Y/Ta co-substituted Pca2₁ HfO2 (Y on 6.25% of cation sites, Ta on 6.25% of cation sites), (001) film with εxx = εyy = 0% in the film plane, one Hf28Y2Ta2O64 SQS supercell, homogeneous reversal via space group Pbcm, O atoms traversing the cation planes by PBEsol (remark: not checked against measurements) → energy barrier for polarization reversal 164.6 meV per formula unit, energy of the switched state referenced to the as-built state, dopants staying on the same sites 0.0 meV per formula unit, switched charge density along c divided by two (Ps) 67.9 μC/cm2
Sc/P co-substituted Pca2₁ HfO2 (Sc on 6.25% of cation sites, P on 6.25% of cation sites), no applied stress, one quasirandom Hf28Sc2P2O64 supercell, single-domain homogeneous reversal by way of the T phase (P4_2/nmc) by LDA (remark: not checked against measurements; the tetragonal structure is distorted) → energy barrier for polarization reversal 26.6 meV per formula unit, energy of the switched state referenced to the as-built state, dopants staying on the same sites 17.5 meV per formula unit, switched charge density along c divided by two (Ps) 44.0 μC/cm2
polar orthorhombic (Pca21) ZrO2 with Tb on 6.25% of the cation sites and compensating vacancies on 1.56% of the O sites, 0 GPa, one Zr30Tb2O63 quasirandom supercell, spatially uniform +P to −P switching, cross-plane oxygen motion through Pbcm by r2SCAN+rVV10 (remark: not checked against measurements) → energy barrier for polarization reversal 143.2 meV per formula unit, energy of the switched state referenced to the as-built state, dopants staying on the same sites 15.2 meV per formula unit, switched charge density along c divided by two (Ps) 67.5 μC/cm2
wurtzite AlN with Mg on 16.7% of the cation sites and Zr on 16.7% of the cation sites, (0001) film at 0% biaxial strain, one quasi-random Al32Mg8Zr8N48 cell, uniform polarization reversal through the layered hexagonal structure by r2SCAN+rVV10 (remark: not checked against measurements) → energy barrier for polarization reversal 255.5 meV per formula unit, energy of the switched state referenced to the as-built state, dopants staying on the same sites -6.0 meV per formula unit, switched charge density along c divided by two (Ps) 114.9 μC/cm2
Mg/Nb co-substituted Pca2₁ Hf0.5Zr0.5O2 (Mg on 6.25% of cation sites, Nb on 12.5% of cation sites), σ = 0, one Hf13Zr13Nb4Mg2O64 SQS supercell, coherent polarization reversal with polar/spacer layer exchange by PBEsol (remark: not checked against measurements) → energy barrier for polarization reversal 47.3 meV per formula unit, energy of the switched state referenced to the as-built state, dopants staying on the same sites 1.5 meV per formula unit, switched charge density along c divided by two (Ps) 53.9 μC/cm2
polar orthorhombic (Pca21) HfO2 with La on 6.25% of the cation sites and compensating vacancies on 1.56% of the O sites, biaxially strained (-2%) (111) film, single Hf30La2O63 SQS, coherent polarization reversal through the tetragonal structure by r2SCAN (remark: not checked against measurements) → energy barrier for polarization reversal 69.8 meV per formula unit, energy of the switched state referenced to the as-built state, dopants staying on the same sites 54.9 meV per formula unit, switched charge density along c divided by two (Ps) 46.9 μC/cm2
wurtzite Al0.75Sc0.25N:O with 6.25% anion-site substitution and 2.08% of cation sites vacant for charge compensation, (0001) epitaxial film, biaxial strain of 0%, alloy modelled by one Al35Sc12N45O3 SQS, spatially uniform P reversal passing through hexagonal BN-like layers by r2SCAN (remark: not checked against measurements) → energy barrier for polarization reversal 291.9 meV per formula unit, energy of the switched state referenced to the as-built state, dopants staying on the same sites 10.7 meV per formula unit
wurtzite-structure ZnO with 25% of its cation sites occupied by Cd, (0001) epitaxial film, biaxial strain of +1%, alloy modelled by one Zn36Cd12O48 SQS, spatially uniform P reversal passing through hexagonal BN-like layers by r2SCAN (remark: not checked against measurements) → energy barrier for polarization reversal 181.9 meV per formula unit, energy of the switched state referenced to the as-built state, dopants staying on the same sites 0.8 meV per formula unit, switched charge density along c divided by two (Ps) 74.1 μC/cm2
polar orthorhombic (Pca21) Hf0.5Zr0.5O2 with Sr on 6.25% of the cation sites and Ta on 12.5% of the cation sites, stress-free, one quasi-random Hf13Zr13Ta4Sr2O64 cell, lowest unconstrained path found for polarization reversal in 32 formula units by PBEsol (remark: not checked against measurements) → energy barrier for polarization reversal 26.3 meV per formula unit
w-Zn0.67Mg0.33O with Li at 8.33% of the metal sites and charge-balancing vacancies at 4.17% of the O sites, zero stress, one Zn28Mg16Li4O46 SQS supercell, coherent switching path through the planar layered-hexagonal structure by r2SCAN (remark: not checked against measurements) → energy barrier for polarization reversal 44.9 meV per formula unit, energy of the switched state referenced to the as-built state, dopants staying on the same sites 11.0 meV per formula unit, switched charge density along c divided by two (Ps) 73.7 μC/cm2
calcium- and titanium-codoped wurtzite Al0.67Sc0.33N, with 4.17% and 4.17% of cation sites occupied, respectively, zero stress, one Al28Sc16Ti2Ca2N48 SQS supercell, coherent switching path through the planar layered-hexagonal structure by LDA (remark: not checked against measurements; probably an upper bound) → energy barrier for polarization reversal 37.2 meV per formula unit
polar orthorhombic (Pca21) ZrO2 with Sr on 3.12% of the cation sites, compensating vacancies on 1.56% of the O sites and uncompensated vacancies on 3.12% of the O sites, stress-free, one quasi-random Zr31SrO61 cell, uniform polarization reversal with oxygen crossing the cation planes, through Pbcm by PBEsol (remark: not checked against measurements) → energy barrier for polarization reversal 125.2 meV per formula unit, energy of the switched state referenced to the as-built state, dopants staying on the same sites 10.7 meV per formula unit, switched charge density along c divided by two (Ps) 64.3 μC/cm2